Calculated properties

Task: estimate the r2SCAN+rVV10 result for the band of the torsion of OH bonded to Si (one mode per cell) at the reacting site after the step O-H* + HfCp2Cl2 → O-Hf(C5H5)2Cl* + HCl on (101)-oriented alpha-cristobalite SiO2 with 4.9 Q3 Si-OH surface sites per nm² (simulation cell of 1.6 nm²) (remark: not checked against measurements; the product may have lower forms; less sure, as it couples to atoms that were held).
Answer: IR band intensity per simulation cell (electric field along the surface normal) 0.8 km/mol

Q: What does r2SCAN+rVV10 give for the band of the bend of OH bonded to In and Zr (the 3rd highest in wavenumber of 3 such; one mode per cell) at the reacting site after the step O-ZrCl3* + H2O → O-ZrCl2(OH)* + HCl (earlier: ZrCl4 binds at O-H and loses Cl as HCl) on amorphous InGaZnO4 with 6.9 OH/nm² (simulation cell of 1.2 nm²) (remark: not checked against measurements; one small patch, and a learned potential made the glass; other bonds also changed, which the equation doesn't show; the product may have lower forms)?
A: The IR band intensity per simulation cell (electric field along the surface normal) is 8.7 km/mol.

Q: What does r2SCAN+rVV10 give for the band of the C-C stretch of CH bonded to two C and Ru (mixed with the bend of CH bonded to two C and Ru; the highest in wavenumber of 3 such; 3 modes per cell) at the reacting site after the step RuCp2 → C10H9Ru* + H* (RuCp2 dissociates at a C-H bond of a ring) on Ru(0001), with a quarter layer of O in hcp hollows (2×2) (1.0 nm² cell) (remark: not checked against measurements; the product may have lower forms)?
A: The IR band intensity per simulation cell (electric field along the surface normal) is 0.2 km/mol.

Q: What does rev-vdW-DF2 give for the band of the Si-N stretch of N bonded to two C and Si (mixed with the symmetric N-C stretch of CH3 bonded to N; one mode per cell) at the reacting site after the step HfCp(NMe2)3 → Hf(C5H5)(NMe2)2* + NMe2* on bare Si(100), with buckled dimers (p(2×2)) (1.2 nm² cell) (remark: not checked against measurements; the product may have lower forms)?
A: The IR band intensity per simulation cell (electric field along the surface normal) is 4.3 km/mol.

Q: What does HSE06-D3(BJ) give for the band of the N-H stretch of hydrogen-bonded NH bonded to two Si (2 modes per cell) at the reacting site before the step O-H* + HfCl4 → O-HfCl3* + HCl on (0001) face of beta-Si3N4 carrying 6.0 OH sites and 6.0 NH sites per nm² (simulation cell of 1.5 nm²) (remark: not checked against measurements)?
A: The IR band intensity per simulation cell (electric field along the surface normal) is 22 km/mol.

Task: estimate the rev-vdW-DF2 result for the band of the bend of CH bonded to two C and Ru (the 4th highest in wavenumber of 4 such; 6 modes per cell) at the reacting site after the step O-H* + Ru(EtCp)(dmpd) → O-Ru(EtCp)* + Hdmpd (dmpd = 2,4-dimethylpentadienyl) on hydroxylated m-HfO2(-111) with 2.3 terminal and 2.3 bridging OH groups per nm² (simulation cell of 1.3 nm²) (remark: not checked against measurements; the product may have lower forms).
Answer: IR band intensity per simulation cell (electric field along the surface normal) 16 km/mol